First-principles data

inverse spinel SnMg2O4 (space group Imma) / r²SCAN / volume per atom 11.5 Å3/atom
Au5W2Ta3Mg4 (space group P4/mmm) / r²SCAN / volume per atom 17.4 Å3/atom
Al4AgCs3O8 (space group Pca21) / r²SCAN / volume per atom 16.4 Å3/atom
kesterite ZnAg2SiSe4 / r²SCAN / volume per atom 24.1 Å3/atom
TiCuNa2O4 (space group P-1) / r²SCAN+U / volume per atom 10.7 Å3/atom
CoMn4N5 (space group I4/m) / r²SCAN / volume per atom 8.9 Å3/atom
LaBaSbTe (space group R3m) / HSE / volume per atom 39.2 Å3/atom
ThBaP2 (space group R-3m) / r²SCAN / volume per atom 30.1 Å3/atom